Fe2P-type Pt2Ge (P-62m), Mg substituting for Ge (site 1 of 2), 11.1% Mg by PBEsol -> density of states within about 0.4 eV of the Fermi energy 0.331 states/eV per atom
BaPd3Ga2 (P6/mmm, no. 191), V_Ba^{0}, supercell of 36 atoms by HSE06 -> density of states within about 0.4 eV of the Fermi energy 0.245 states/eV per atom
Ti2AgCu3 (P3m1, no. 156), Pd_Ag, 1 of 9 replaced by PBEsol -> density of states within about 0.4 eV of the Fermi energy 0.760 states/eV per atom
WMoGeSi3 (P4/mmm, no. 123), Ge_Mo^{0}, supercell of 48 atoms by HISS -> density of states within about 0.4 eV of the Fermi energy 0.134 states/eV per atom
SrPd2ZnGa (I-4m2, no. 119) by HSE06 -> density of states within about 0.4 eV of the Fermi energy 0.357 states/eV per atom
SrMg6In6 (C2/m, no. 12) by r2SCAN+rVV10 -> density of states within about 0.4 eV of the Fermi energy 0.352 states/eV per atom
Ti2CuAl3 (R-3m, no. 166), Ti_Cu^{0}, supercell of 48 atoms by HISS -> density of states within about 0.4 eV of the Fermi energy 0.520 states/eV per atom
Mg4La2RhAg (Amm2, no. 38), K_La (13-fold site), 1 of 8 replaced by r2SCAN -> density of states within about 0.4 eV of the Fermi energy 0.571 states/eV per atom
Al2C (P6_3/mmc, no. 194), Hg_Al, 1 of 36 replaced by r2SCAN -> density of states within about 0.4 eV of the Fermi energy 0.083 states/eV per atom
MgRhNiIn (F-43m), neutral H interstitial, 32-atom cell by HISS (remark: doubtful) -> density of states within about 0.4 eV of the Fermi energy 0.311 states/eV per atom
K2MgCoH6 (P-3, no. 147), H_i^{0}, supercell of 30 atoms by optPBE-vdW -> density of states within about 0.4 eV of the Fermi energy 0.212 states/eV per atom
Hf4Ta11NbC12 (R3m, no. 160) by PBEsol -> density of states within about 0.4 eV of the Fermi energy 0.420 states/eV per atom